the reaction NiI2* → NiI* + I* on Ni/Si-terminated NiSi(111) / optB88-vdW//rev-vdW-DF2 (remark: the same calculation in rev-vdW-DF2 missed its lab check) / E_TS − E_IS, with the adsorbed reactant as initial state: 0.07 eV
hexagonal La2O3 (P-3m1), Al on La's site next to interstitial O, in its lowest form at each charge / r²SCAN (remark: the supercell may bias an open shell's anisotropy; not checked against measurements) / ∂E^f/∂ε_biax, (001) plane, tensile ε > 0, q = +1, E_F = VBM: 222 meV/% / lowest slope of formation energy vs. tensile strain among defect orientations, uniaxial stress along [100], charge +1, Fermi level at the valence band maximum: -30 meV/% / max ∂E_form/∂ε for [100] uniaxial stress, tension positive, maximum taken over orientations, charge state q = +1, ε_F = VBM: 86 meV/%
hexagonal hafnium (P63/mmc), γ-line for a rigid shift of 1/3[1-100] on the (0001) plane, compressed by 3% perpendicular to the plane, with the work term for that constant stress included / PBEsol on r2SCAN geometries (remark: not checked against measurements) / γ_usf with in-plane atomic positions held fixed and relaxation along the plane normal: 481 mJ/m² / GSFE at full slip (normal relaxation only): 370 mJ/m²
clean (10-10) facet of GaN, etch step *NH + HF(g) → F (on 1 Ga) + *NH-H (HF splitting its H-F bond; once the site has reacted with 1 HF), computational cell spanning 0.99 nm² in the surface plane / r2SCAN+rVV10 / outward dipole moment of the cell with the products adsorbed, relative to the unreacted surface: -0.20 e Å
first intermediate in the aqueous cleavage of the Si-Si bond of SiH(SiH3)2-SiH3 (a cluster model of silicon) by F⁻ with NH4⁺, 3 further explicit waters, etchant at 1 mol/L, its parts already together, associative path; at this point: adduct / ωB97M-V/SMD//B3LYP-D4 / Wiberg bond index (WBI) for the Si-Si bond to the departing group: 0.97 / partial charge on the central Si from IAO population analysis: 0.35 e / leaving-silicon IAO charge: 0.34 e / Si-F WBO (newly formed bond): 0.26
one Al adatom at the A step of Pt(111), the step with a square microfacet / r2SCAN+rVV10 (remark: the slab's magnetism may be an artefact) / energy change on moving from the terrace to the foot of the step: -1.213 eV
α-arsenic tritelluride (C2/m), interstitial C atom (C_i), optimal growth conditions for doping, C at 0 eV on a chemical-potential scale where the pure element is 0 / r2SCAN+rVV10 with HSE06 band edges (remark: a lower state may be missing; not checked against measurements) / formation energy at the VBM for charge state +4: 2.62 eV / formation energy at the VBM for charge state +3: 2.87 eV / formation energy at the VBM for charge state +2: 2.80 eV / formation energy at the VBM for charge state +1: 3.10 eV / formation energy at the VBM for charge state 0: 3.70 eV / formation energy with the Fermi level at midgap: 3.48 eV
amorphous In-Ga-Zn oxide (In:Ga:Zn = 2:1:2), O vacancy (charge +1; the missing O was bonded to 2 In and 1 Ga; nearest metals In at 1.7 Å, In at 2.1 Å, Ga at 2.1 Å, Ga at 3.2 Å and Zn at 3.4 Å) / LAK on r2SCAN geometries (remark: not checked against measurements; a learned potential made the glass; it may ionize in a larger cell; this form is never the stable one in HSE06) / square root of the second central moment of the full EPR spectrum due to In, Ga and H hyperfine interactions: 267.2 mT / square root of the second central moment of the full EPR spectrum due to In, Ga and H hyperfine interactions without the nucleus contributing most: 77.7 mT / spin participation number divided by the number of atoms in the cell (N ≈ 160): 0.060